| formula | space group | case | method | remark | E_form [eV] |
|---|---|---|---|---|---|
| Zn2CdSe2Te | P3m1, no. 156 | neutral vacancy on the Zn sublattice (VZn) (next to 1 Se and 3 Te), relative to the pure elements, supercell of 24 atoms | r2SCAN-L | doubtful: it includes the strain energy of another functional's geometry | 2.50 |
| Al4NAs3 | C2, no. 5 | neutral H interstitial (H_i), relative to the pure elements, supercell of 48 atoms | PET-OMAD-S (machine-learned potential) | - | -0.44 |
| CsICl6 | R-3m, no. 166 | neutral vacancy on the I sublattice (VI), relative to the pure elements, supercell of 32 atoms | hybrid DFT (HSE06) | doubtful: it includes the strain energy of another functional's geometry | 5.32 |
| CuSnBi | F-43m | neutral Bi-on-Sn antisite, 24-atom cell, from the pure elements | DFT-PBEsol | - | 0.24 |